Calculated properties

Calculations on Cd1 Se1 Sn1 Te1 (P3m1, No. 156) with r2SCAN+rVV10 yield an enthalpy of formation of -0.3 eV per atom.
Calculations on Ca1 Co1 La2 O12 Sr1 Te2 (R3, No. 146) with hybrid DFT (HSE06) yield a m_e* of 0.55 mₑ.
Calculations on cadmium rhodium hydride (CdRhH₆) (R3̄, No. 148) with DFT (PBEsol) yield an enthalpy of formation of 0.2 eV per atom.
Calculations on orpiment (As₂S₃) with HSE06+D3(BJ) (remark: doubtful: it includes the strain energy of another functional's geometry) yield an enthalpy of formation of -0.2 eV per atom. As measured, it has a formation enthalpy of -85.8 kJ/mol (α, orpiment, 298.15 K).
Calculations on As2 Nb1 Te3 (P3̄m1, No. 164) with DFT (LDA) yield a computed E_gap of 0.0 eV.
With DFT (LDA), we obtain for F2 O1 V1 (Imm2, No. 44) (parallel spins) a V/N of 11 Å³ per atom.
With HISS, we obtain for strontium zirconium hafnium oxide (Sr₂ZrHfO₆) (Fm3̄m, No. 225) a m_e* of 0.48 mₑ.
Calculations on intermetallic Gd₃Pt₂AuIn₃ (P6̄2m, No. 189) with DFT (r2SCAN) (remark: without LO-TO splitting) yield a highest phonon wavenumber at q = 0 (without LO–TO splitting) of 155 cm-1.
Calculations on strontium copper fluoride (Sr₂CuF₆) (Cmce, No. 64) (under uniaxial strain of +1% in the [100] direction) with hybrid DFT (HSE06) yield a computed E_gap of 5.5 eV.
With vdW-DF2, we obtain for Ti2WP2 (P4/mbm) (on the lattice of Ti2WB2) an average DOS within approximately ±0.2 eV of the Fermi level of 0.535 states/eV per atom.
With r2SCAN+rVV10, we obtain for C5 Si6 Sn1 (P3m1, No. 156) a V/N of 13 Å³ per atom.
With hybrid DFT (HSE06), we obtain for cesium rubidium gadolinium oxide (CsRb₃Gd₄O₈) (R3̄m, No. 166) a bulk modulus B_0 of 81 GPa.
Calculations on Ba2HfSTe2Se (Immm) (+0.8% biaxial strain in the (010) plane) with hybrid DFT (HSE06) yield a computed E_gap of 0.9 eV.
Calculations on O2 S1 (Aea2, No. 41) (pressurized to 1 GPa) with DFT (r2SCAN) yield a computed direct band gap of 3.742 eV.
Calculations on intermetallic Ti₄FeCo₃ (I4/mmm, No. 139) (42% unlike-species pairs, I4/mmm ordering) with PET-OMat-S (machine-learned potential) yield a V/N of 13 Å³ per atom.
With optB86b-vdW, we obtain for cobalt aluminum silicide (Co₃Al₃Si) (R3̄m, No. 166) (remark: doubtful: it includes the strain energy of another functional's geometry) an enthalpy of formation of -0.5 eV per atom.